Relaxed structures from a DFT study of a neutral As atom on Si's site in clean Si(001)-2×1, strained by −1.5% in its plane

They can include metastable forms, forms that only their symmetry keeps from distorting, and reference structures, such as a clean host or a free molecule. Many lattices were held, and may come from another functional. Learned potentials proposed many of the starting structures, and made any amorphous part.

A slab (1 As, 32 H and 223 Si atoms, net moment 1 μB), relaxed in r2SCAN+rVV10 with the first 64 atoms held:
256
Lattice="15.1441 0 0 0 15.1441 0 0 0 32.5" pbc="T T F"
H 1.122 1.893 6
H 2.664 1.893 6
H 4.908 1.893 6
H 6.45 1.893 6
H 8.694 1.893 6
H 10.236 1.893 6
H 12.48 1.893 6
H 14.022 1.893 6
H 1.122 5.679 6
H 2.664 5.679 6
H 4.908 5.679 6
H 6.45 5.679 6
H 8.694 5.679 6
H 10.236 5.679 6
H 12.48 5.679 6
H 14.022 5.679 6
H 1.122 9.465 6
H 2.664 9.465 6
H 4.908 9.465 6
H 6.45 9.465 6
H 8.694 9.465 6
H 10.236 9.465 6
H 12.48 9.465 6
H 14.022 9.465 6
H 1.122 13.251 6
H 2.664 13.251 6
H 4.908 13.251 6
H 6.45 13.251 6
H 8.694 13.251 6
H 10.236 13.251 6
H 12.48 13.251 6
H 14.022 13.251 6
Si 0 1.893 6.98
Si 3.786 1.893 6.98
Si 7.572 1.893 6.98
Si 11.358 1.893 6.98
Si 0 5.679 6.98
Si 3.786 5.679 6.98
Si 7.572 5.679 6.98
Si 11.358 5.679 6.98
Si 0 9.465 6.98
Si 3.786 9.465 6.98
Si 7.572 9.465 6.98
Si 11.358 9.465 6.98
Si 0 13.251 6.98
Si 3.786 13.251 6.98
Si 7.572 13.251 6.98
Si 11.358 13.251 6.98
Si 0 0 8.354
Si 3.786 0 8.354
Si 7.572 0 8.354
Si 11.358 0 8.354
Si 0 3.786 8.354
Si 3.786 3.786 8.354
Si 7.572 3.786 8.354
Si 11.358 3.786 8.354
Si 0 7.572 8.354
Si 3.786 7.572 8.354
Si 7.572 7.572 8.354
Si 11.358 7.572 8.354
Si 0 11.358 8.354
Si 3.786 11.358 8.354
Si 7.572 11.358 8.354
Si 11.358 11.358 8.354
Si 1.893 -0.001 9.72
Si 5.679 -0.001 9.727
Si 9.465 -0.001 9.72
Si 13.251 -0.001 9.727
Si 1.893 3.785 9.72
Si 5.679 3.786 9.728
Si 9.465 3.785 9.72
Si 13.251 3.785 9.728
Si 1.893 7.572 9.72
Si 5.679 7.572 9.727
Si 9.465 7.572 9.72
Si 13.251 7.572 9.727
Si 1.893 11.357 9.72
Si 5.679 11.358 9.727
Si 9.465 11.358 9.72
Si 13.251 11.358 9.727
Si 1.892 1.892 11.089
Si 5.678 1.892 11.102
Si 9.464 1.892 11.089
Si 13.25 1.892 11.102
Si 1.892 5.679 11.089
Si 5.678 5.679 11.102
Si 9.464 5.678 11.089
Si 13.25 5.678 11.102
Si 1.892 9.464 11.09
Si 5.678 9.465 11.102
Si 9.464 9.464 11.089
Si 13.25 9.464 11.102
Si 1.892 13.25 11.089
Si 5.678 13.25 11.102
Si 9.465 13.25 11.089
Si 13.25 13.25 11.102
Si 0.007 1.891 12.468
Si 3.777 1.892 12.468
Si 7.579 1.891 12.468
Si 11.35 1.892 12.469
Si 0.007 5.678 12.468
Si 3.777 5.679 12.468
Si 7.579 5.678 12.468
Si 11.349 5.678 12.468
Si 0.006 9.464 12.468
Si 3.777 9.465 12.469
Si 7.579 9.464 12.468
Si 11.349 9.465 12.469
Si 0.006 13.249 12.469
Si 3.777 13.25 12.468
Si 7.579 13.25 12.468
Si 11.35 13.25 12.469
Si 11.342 -0.001 13.842
Si 0.014 3.785 13.84
Si 3.774 3.785 13.84
Si 7.587 3.785 13.84
Si 11.348 3.785 13.841
Si 0.008 7.571 13.841
Si 3.769 7.571 13.842
Si 7.58 7.571 13.841
Si 11.341 7.571 13.841
Si 0.013 11.356 13.842
Si 3.775 11.358 13.842
Si 7.587 11.357 13.841
Si 11.348 11.357 13.842
Si 0.008 15.142 13.841
Si 3.77 15.142 13.841
Si 7.58 15.142 13.842
Si 1.894 3.784 15.239
Si 5.681 3.784 15.186
Si 9.467 3.784 15.239
Si 13.254 3.785 15.189
Si 1.887 7.571 15.24
Si 5.673 7.572 15.188
Si 9.459 7.572 15.24
Si 13.245 7.571 15.188
Si 1.894 11.357 15.239
Si 5.682 11.358 15.188
Si 9.468 11.357 15.24
Si 13.253 11.356 15.191
Si 1.888 15.141 15.239
Si 5.674 15.14 15.189
Si 9.46 15.141 15.24
Si 13.246 15.142 15.189
Si 5.676 1.891 16.548
Si 5.676 5.677 16.548
Si 1.89 1.89 16.621
Si 9.464 1.89 16.622
Si 13.251 1.891 16.551
Si 1.888 5.677 16.623
Si 9.463 5.678 16.622
Si 13.248 5.678 16.551
Si 1.888 9.465 16.623
Si 5.676 9.466 16.551
Si 9.462 9.464 16.624
Si 13.246 9.461 16.554
Si 1.891 13.248 16.625
Si 5.68 13.249 16.555
Si 9.464 13.249 16.626
Si 13.249 13.25 16.552
Si 3.821 1.889 17.957
Si 7.532 1.889 17.955
Si 11.395 1.888 17.959
Si 15.106 1.888 17.96
Si 3.82 5.679 17.957
Si 7.531 5.678 17.957
Si 11.391 5.679 17.962
Si 15.102 5.676 17.962
Si 3.819 9.47 17.958
Si 7.531 9.471 17.959
Si 11.39 9.462 17.965
Si 15.103 9.463 17.962
Si 3.822 13.246 17.962
Si 7.535 13.247 17.967
Si 11.394 13.247 17.962
Si 15.105 13.246 17.962
Si 7.539 0.002 19.334
Si 3.814 3.785 19.328
Si 7.494 3.782 19.326
Si 11.395 3.782 19.329
Si 15.062 3.781 19.333
Si 3.853 7.574 19.326
Si 7.532 7.573 19.324
Si 11.43 7.568 19.341
Si 15.1 7.569 19.335
Si 3.82 11.357 19.341
Si 7.496 11.356 19.344
Si 11.388 11.356 19.338
Si 15.058 11.354 19.337
Si 3.865 15.141 19.331
Si 11.438 15.141 19.334
Si 15.109 15.139 19.334
Si 9.493 0.001 20.593
Si 1.865 3.785 20.592
Si 9.438 3.771 20.588
Si 1.912 7.575 20.59
Si 9.474 7.589 20.595
Si 9.441 11.347 20.607
Si 1.861 11.356 20.593
Si 1.92 15.141 20.589
Si 5.651 3.768 20.806
Si 13.22 3.778 20.815
Si 5.699 7.599 20.801
Si 13.273 7.572 20.822
Si 13.217 11.349 20.821
Si 5.651 11.355 20.826
Si 5.706 15.141 20.812
Si 13.279 15.135 20.818
Si 1.893 1.891 21.938
Si 1.891 5.681 21.938
Si 9.493 5.674 21.902
Si 1.881 9.464 21.945
Si 1.891 13.25 21.944
Si 9.466 13.252 21.938
Si 9.473 1.889 21.952
Si 9.441 9.464 21.967
Si 5.673 1.885 22.23
Si 13.251 1.884 22.23
Si 5.624 5.688 22.176
Si 13.237 5.67 22.224
Si 5.678 9.467 22.249
Si 13.225 9.46 22.242
Si 13.243 13.242 22.233
Si 5.679 13.254 22.233
As 7.679 5.665 23.442
Si 11.27 1.744 23.513
Si 3.681 1.774 23.494
Si 0.103 1.998 23.489
Si 7.667 2.013 23.484
Si 0.093 5.564 23.489
Si 3.676 5.797 23.51
Si 11.235 5.776 23.49
Si 3.674 9.35 23.492
Si 11.232 9.309 23.51
Si 7.676 9.537 23.498
Si 0.084 9.573 23.493
Si 0.095 13.133 23.493
Si 7.677 13.154 23.489
Si 11.246 13.333 23.491
Si 3.683 13.362 23.494
Si 8.569 0.016 24.242
Si 2.794 3.78 24.232
Si 10.376 3.753 24.207
Si 0.973 7.571 24.238
Si 10.354 11.325 24.229
Si 2.792 11.357 24.235
Si 0.987 15.136 24.234
Si 8.393 7.615 24.636
Si 0.581 3.782 24.983
Si 8.142 3.804 24.978
Si 10.766 7.529 25.026
Si 3.187 7.58 24.998
Si 0.579 11.353 24.986
Si 8.146 11.354 24.957
Si 3.199 15.14 24.991
Si 10.78 15.111 24.998

A slab (1 As, 32 H and 223 Si atoms, net moment 1 μB), relaxed in r2SCAN+rVV10 with the first 64 atoms held:
256
Lattice="15.1441 0 0 0 15.1441 0 0 0 32.5" pbc="T T F"
H 1.122 1.893 6
H 2.664 1.893 6
H 4.908 1.893 6
H 6.45 1.893 6
H 8.694 1.893 6
H 10.236 1.893 6
H 12.48 1.893 6
H 14.022 1.893 6
H 1.122 5.679 6
H 2.664 5.679 6
H 4.908 5.679 6
H 6.45 5.679 6
H 8.694 5.679 6
H 10.236 5.679 6
H 12.48 5.679 6
H 14.022 5.679 6
H 1.122 9.465 6
H 2.664 9.465 6
H 4.908 9.465 6
H 6.45 9.465 6
H 8.694 9.465 6
H 10.236 9.465 6
H 12.48 9.465 6
H 14.022 9.465 6
H 1.122 13.251 6
H 2.664 13.251 6
H 4.908 13.251 6
H 6.45 13.251 6
H 8.694 13.251 6
H 10.236 13.251 6
H 12.48 13.251 6
H 14.022 13.251 6
Si 0 1.893 6.98
Si 3.786 1.893 6.98
Si 7.572 1.893 6.98
Si 11.358 1.893 6.98
Si 0 5.679 6.98
Si 3.786 5.679 6.98
Si 7.572 5.679 6.98
Si 11.358 5.679 6.98
Si 0 9.465 6.98
Si 3.786 9.465 6.98
Si 7.572 9.465 6.98
Si 11.358 9.465 6.98
Si 0 13.251 6.98
Si 3.786 13.251 6.98
Si 7.572 13.251 6.98
Si 11.358 13.251 6.98
Si 0 0 8.354
Si 3.786 0 8.354
Si 7.572 0 8.354
Si 11.358 0 8.354
Si 0 3.786 8.354
Si 3.786 3.786 8.354
Si 7.572 3.786 8.354
Si 11.358 3.786 8.354
Si 0 7.572 8.354
Si 3.786 7.572 8.354
Si 7.572 7.572 8.354
Si 11.358 7.572 8.354
Si 0 11.358 8.354
Si 3.786 11.358 8.354
Si 7.572 11.358 8.354
Si 11.358 11.358 8.354
Si 1.893 0 9.72
Si 5.679 0 9.727
Si 9.465 0 9.72
Si 13.251 0 9.727
Si 1.893 3.786 9.72
Si 5.679 3.786 9.727
Si 9.465 3.786 9.72
Si 13.251 3.786 9.727
Si 1.893 7.572 9.72
Si 5.679 7.572 9.727
Si 9.465 7.572 9.72
Si 13.251 7.572 9.727
Si 1.893 11.358 9.72
Si 5.679 11.358 9.727
Si 9.465 11.358 9.72
Si 13.251 11.358 9.727
Si 1.893 1.893 11.088
Si 5.679 1.893 11.101
Si 9.465 1.893 11.088
Si 13.251 1.893 11.101
Si 1.893 5.679 11.088
Si 5.68 5.679 11.101
Si 9.466 5.679 11.088
Si 13.252 5.679 11.102
Si 1.893 9.465 11.088
Si 5.679 9.465 11.101
Si 9.465 9.465 11.088
Si 13.252 9.465 11.101
Si 1.893 13.251 11.088
Si 5.679 13.251 11.101
Si 9.466 13.251 11.088
Si 13.252 13.251 11.101
Si 0.008 1.892 12.468
Si 3.778 1.893 12.466
Si 7.58 1.892 12.467
Si 11.351 1.893 12.467
Si 0.008 5.678 12.468
Si 3.778 5.679 12.466
Si 7.58 5.679 12.467
Si 11.351 5.679 12.467
Si 0.008 9.465 12.467
Si 3.778 9.466 12.466
Si 7.58 9.465 12.467
Si 11.351 9.466 12.467
Si 0.008 13.251 12.467
Si 3.778 13.251 12.466
Si 7.58 13.251 12.467
Si 11.351 13.252 12.467
Si 0.01 -0.001 13.84
Si 3.77 0 13.839
Si 7.583 -0.001 13.84
Si 11.344 0 13.839
Si 0.015 3.785 13.84
Si 3.776 3.786 13.838
Si 7.589 3.785 13.839
Si 11.351 3.786 13.84
Si 0.01 7.572 13.839
Si 3.77 7.572 13.838
Si 7.582 7.572 13.839
Si 11.344 7.572 13.839
Si 0.014 11.358 13.84
Si 3.774 11.359 13.839
Si 7.588 11.358 13.839
Si 11.35 11.359 13.839
Si 1.891 0 15.238
Si 5.675 -0.001 15.185
Si 9.463 -0.001 15.238
Si 13.248 -0.001 15.187
Si 1.897 3.785 15.238
Si 5.683 3.784 15.183
Si 9.471 3.784 15.237
Si 13.255 3.784 15.189
Si 1.89 7.573 15.237
Si 5.674 7.573 15.184
Si 9.463 7.572 15.237
Si 13.248 7.571 15.186
Si 1.895 11.36 15.238
Si 5.682 11.361 15.183
Si 9.47 11.359 15.237
Si 13.254 11.358 15.189
Si 5.681 1.892 16.547
Si 5.679 5.677 16.542
Si 13.252 5.679 16.55
Si 5.676 9.469 16.544
Si 13.251 9.463 16.55
Si 5.678 13.25 16.548
Si 1.894 1.892 16.623
Si 9.472 1.891 16.621
Si 13.255 1.89 16.551
Si 1.891 5.679 16.62
Si 9.471 5.678 16.619
Si 1.889 9.467 16.62
Si 9.467 9.466 16.619
Si 1.89 13.252 16.624
Si 9.467 13.251 16.623
Si 13.249 13.251 16.551
Si 7.535 5.678 17.947
Si 7.533 9.473 17.949
Si 3.827 1.89 17.957
Si 7.538 1.885 17.954
Si 11.401 1.885 17.961
Si 15.11 1.892 17.962
Si 3.824 5.679 17.953
Si 11.398 5.675 17.961
Si 15.107 5.677 17.96
Si 3.821 9.475 17.952
Si 11.395 9.461 17.959
Si 15.105 9.464 17.96
Si 3.823 13.252 17.958
Si 7.534 13.252 17.956
Si 11.395 13.251 17.963
Si 15.105 13.255 17.961
Si 3.868 -0.001 19.333
Si 15.104 0.001 19.339
Si 3.817 3.787 19.328
Si 7.503 3.784 19.317
Si 11.408 3.779 19.33
Si 15.064 3.786 19.334
Si 3.854 7.577 19.316
Si 7.54 7.576 19.309
Si 11.436 7.569 19.336
Si 15.1 7.57 19.333
Si 3.819 11.362 19.334
Si 7.492 11.36 19.33
Si 11.392 11.353 19.331
Si 15.062 11.359 19.33
Si 7.545 15.14 19.333
Si 11.435 15.141 19.343
Si 1.92 0.001 20.588
Si 1.868 3.787 20.593
Si 9.444 3.752 20.576
Si 1.915 7.575 20.583
Si 9.477 7.573 20.587
Si 1.863 11.362 20.59
Si 9.437 11.357 20.588
Si 9.49 15.141 20.606
Si 13.276 0.009 20.83
Si 5.663 3.768 20.796
Si 13.232 3.779 20.825
Si 5.707 7.6 20.782
Si 13.274 7.561 20.825
Si 5.652 11.369 20.815
Si 13.223 11.358 20.814
Si 5.713 15.142 20.811
Si 1.893 1.892 21.941
Si 1.905 5.686 21.936
Si 9.581 5.656 21.882
Si 1.889 9.465 21.934
Si 9.462 9.463 21.939
Si 9.469 13.239 21.946
Si 1.895 13.255 21.941
Si 9.516 1.886 21.954
Si 5.676 1.89 22.226
Si 5.625 5.693 22.156
Si 13.236 5.672 22.243
Si 5.67 9.47 22.222
Si 13.251 9.463 22.224
Si 13.251 13.249 22.228
Si 5.69 13.258 22.239
Si 13.224 1.896 22.255
As 7.713 5.65 23.407
Si 3.686 1.775 23.49
Si 7.683 1.938 23.463
Si 11.231 1.927 23.525
Si 0.096 2.006 23.486
Si 0.105 5.565 23.486
Si 11.241 5.64 23.514
Si 3.69 5.802 23.507
Si 3.678 9.355 23.485
Si 11.254 9.364 23.485
Si 0.1 9.575 23.49
Si 7.657 9.615 23.487
Si 0.102 13.141 23.491
Si 7.688 13.144 23.5
Si 3.689 13.37 23.491
Si 11.264 13.368 23.498
Si 0.986 0.003 24.233
Si 2.81 3.783 24.23
Si 0.99 7.569 24.231
Si 8.67 7.673 24.203
Si 2.8 11.365 24.228
Si 10.372 11.369 24.239
Si 8.62 15.126 24.257
Si 8.574 3.753 24.656
Si 10.826 0.046 24.936
Si 10.844 7.522 24.93
Si 3.202 0 24.99
Si 0.6 3.786 24.977
Si 10.916 3.796 24.95
Si 3.205 7.586 24.997
Si 0.589 11.358 24.98
Si 8.158 11.367 24.997

A slab (1 As, 32 H and 223 Si atoms, net moment 1 μB), relaxed in r2SCAN+rVV10 with the first 64 atoms held:
256
Lattice="15.1441 0 0 0 15.1441 0 0 0 32.5" pbc="T T F"
H 1.122 1.893 6
H 2.664 1.893 6
H 4.908 1.893 6
H 6.45 1.893 6
H 8.694 1.893 6
H 10.236 1.893 6
H 12.48 1.893 6
H 14.022 1.893 6
H 1.122 5.679 6
H 2.664 5.679 6
H 4.908 5.679 6
H 6.45 5.679 6
H 8.694 5.679 6
H 10.236 5.679 6
H 12.48 5.679 6
H 14.022 5.679 6
H 1.122 9.465 6
H 2.664 9.465 6
H 4.908 9.465 6
H 6.45 9.465 6
H 8.694 9.465 6
H 10.236 9.465 6
H 12.48 9.465 6
H 14.022 9.465 6
H 1.122 13.251 6
H 2.664 13.251 6
H 4.908 13.251 6
H 6.45 13.251 6
H 8.694 13.251 6
H 10.236 13.251 6
H 12.48 13.251 6
H 14.022 13.251 6
Si 0 1.893 6.98
Si 3.786 1.893 6.98
Si 7.572 1.893 6.98
Si 11.358 1.893 6.98
Si 0 5.679 6.98
Si 3.786 5.679 6.98
Si 7.572 5.679 6.98
Si 11.358 5.679 6.98
Si 0 9.465 6.98
Si 3.786 9.465 6.98
Si 7.572 9.465 6.98
Si 11.358 9.465 6.98
Si 0 13.251 6.98
Si 3.786 13.251 6.98
Si 7.572 13.251 6.98
Si 11.358 13.251 6.98
Si 0 0 8.354
Si 3.786 0 8.354
Si 7.572 0 8.354
Si 11.358 0 8.354
Si 0 3.786 8.354
Si 3.786 3.786 8.354
Si 7.572 3.786 8.354
Si 11.358 3.786 8.354
Si 0 7.572 8.354
Si 3.786 7.572 8.354
Si 7.572 7.572 8.354
Si 11.358 7.572 8.354
Si 0 11.358 8.354
Si 3.786 11.358 8.354
Si 7.572 11.358 8.354
Si 11.358 11.358 8.354
Si 1.893 0 9.72
Si 5.679 -0.001 9.727
Si 9.465 0 9.72
Si 13.251 0 9.727
Si 1.893 3.786 9.72
Si 5.679 3.785 9.727
Si 9.465 3.786 9.72
Si 13.251 3.786 9.727
Si 1.893 7.573 9.72
Si 5.679 7.572 9.727
Si 9.465 7.572 9.72
Si 13.251 7.573 9.727
Si 1.893 11.359 9.72
Si 5.679 11.358 9.727
Si 9.465 11.358 9.72
Si 13.251 11.359 9.727
Si 1.893 1.893 11.089
Si 5.679 1.892 11.102
Si 9.466 1.893 11.089
Si 13.251 1.893 11.102
Si 1.893 5.68 11.089
Si 5.679 5.679 11.102
Si 9.466 5.679 11.089
Si 13.251 5.68 11.102
Si 1.893 9.466 11.089
Si 5.679 9.465 11.102
Si 9.465 9.465 11.089
Si 13.251 9.466 11.102
Si 1.893 13.252 11.089
Si 5.679 13.251 11.102
Si 9.465 13.251 11.089
Si 13.251 13.252 11.103
Si 0.008 1.893 12.468
Si 3.779 1.892 12.468
Si 7.58 1.892 12.467
Si 11.351 1.893 12.468
Si 0.008 5.68 12.467
Si 3.779 5.679 12.468
Si 7.58 5.678 12.467
Si 11.351 5.68 12.468
Si 0.007 9.466 12.467
Si 3.778 9.466 12.468
Si 7.58 9.466 12.468
Si 11.351 9.466 12.468
Si 0.009 13.251 12.468
Si 3.778 13.251 12.468
Si 7.58 13.251 12.468
Si 11.35 13.252 12.468
Si 0.011 0 13.84
Si 3.772 0 13.841
Si 7.583 -0.001 13.841
Si 11.344 0.001 13.841
Si 0.015 3.786 13.84
Si 3.777 3.786 13.84
Si 7.589 3.785 13.839
Si 11.35 3.786 13.84
Si 0.009 7.573 13.839
Si 3.77 7.573 13.84
Si 7.583 7.572 13.839
Si 11.345 7.573 13.84
Si 0.015 11.359 13.841
Si 3.776 11.359 13.841
Si 7.588 11.358 13.841
Si 11.348 11.359 13.841
Si 1.89 0 15.239
Si 9.463 -0.001 15.24
Si 1.897 3.785 15.237
Si 5.684 3.783 15.185
Si 9.47 3.785 15.237
Si 13.255 3.785 15.188
Si 1.889 7.574 15.237
Si 5.676 7.574 15.185
Si 9.463 7.574 15.237
Si 13.248 7.574 15.188
Si 1.896 11.359 15.24
Si 5.683 11.36 15.188
Si 9.468 11.359 15.241
Si 13.254 11.361 15.188
Si 5.677 15.142 15.188
Si 13.25 15.142 15.188
Si 5.681 1.892 16.55
Si 13.254 1.89 16.549
Si 5.679 5.679 16.543
Si 13.251 5.679 16.548
Si 5.678 9.466 16.549
Si 13.248 9.469 16.549
Si 1.892 1.894 16.623
Si 9.47 1.893 16.623
Si 1.887 5.68 16.619
Si 9.472 5.679 16.619
Si 1.889 9.465 16.623
Si 9.466 9.465 16.624
Si 1.89 13.252 16.624
Si 5.68 13.251 16.553
Si 9.468 13.252 16.626
Si 13.251 13.252 16.554
Si 3.822 5.68 17.948
Si 7.536 5.678 17.948
Si 3.826 1.886 17.958
Si 7.536 1.886 17.958
Si 11.401 1.886 17.958
Si 15.107 1.89 17.961
Si 11.398 5.682 17.96
Si 15.105 5.677 17.96
Si 3.823 9.473 17.957
Si 7.532 9.473 17.958
Si 11.395 9.469 17.961
Si 15.102 9.472 17.958
Si 3.821 13.252 17.958
Si 7.537 13.252 17.96
Si 11.397 13.251 17.965
Si 15.106 13.252 17.965
Si 11.439 -0.001 19.341
Si 15.109 0 19.339
Si 3.806 3.79 19.321
Si 7.517 3.789 19.323
Si 11.41 3.782 19.322
Si 15.066 3.783 19.334
Si 3.843 7.57 19.323
Si 7.554 7.568 19.32
Si 11.437 7.575 19.334
Si 15.094 7.576 19.321
Si 3.814 11.361 19.335
Si 7.498 11.361 19.337
Si 11.393 11.358 19.339
Si 15.064 11.36 19.34
Si 3.861 15.142 19.337
Si 7.545 15.142 19.337
Si 1.867 3.775 20.597
Si 9.462 3.772 20.581
Si 1.898 7.586 20.581
Si 9.492 7.583 20.597
Si 1.865 11.363 20.6
Si 9.442 11.359 20.601
Si 1.917 15.142 20.6
Si 9.494 15.139 20.603
Si 13.28 0 20.826
Si 5.654 3.734 20.777
Si 13.228 3.784 20.821
Si 5.705 7.626 20.777
Si 13.276 7.573 20.82
Si 5.649 11.362 20.809
Si 13.222 11.357 20.826
Si 5.709 15.141 20.809
Si 9.474 1.892 21.942
Si 1.877 5.688 21.905
Si 9.482 5.67 21.905
Si 1.884 9.467 21.94
Si 1.897 1.889 21.951
Si 9.462 9.469 21.952
Si 9.465 13.249 21.954
Si 1.893 13.253 21.953
Si 5.684 1.882 22.242
Si 13.252 1.895 22.239
As 5.68 5.68 22.225
Si 13.252 5.679 22.231
Si 5.675 9.477 22.242
Si 13.25 9.462 22.238
Si 5.679 13.251 22.234
Si 13.251 13.251 22.238
Si 3.69 1.765 23.493
Si 11.254 1.784 23.497
Si 0.107 2 23.495
Si 7.684 2.002 23.479
Si 0.113 5.577 23.484
Si 7.75 5.553 23.49
Si 3.61 5.803 23.49
Si 11.246 5.78 23.483
Si 3.672 9.356 23.477
Si 11.251 9.358 23.495
Si 0.104 9.574 23.496
Si 7.669 9.593 23.494
Si 0.101 13.142 23.497
Si 7.671 13.14 23.493
Si 3.686 13.36 23.493
Si 11.257 13.359 23.497
Si 2.821 3.762 24.243
Si 10.36 3.784 24.238
Si 0.996 7.574 24.239
Si 8.539 7.595 24.24
Si 2.805 11.36 24.238
Si 10.37 11.36 24.241
Si 0.987 15.141 24.241
Si 8.551 15.141 24.235
Si 10.761 0.001 24.98
Si 0.608 3.793 24.972
Si 8.134 3.769 25
Si 3.223 7.589 24.998
Si 10.752 7.566 24.97
Si 0.594 11.357 24.981
Si 8.155 11.365 24.992
Si 3.203 15.136 24.991
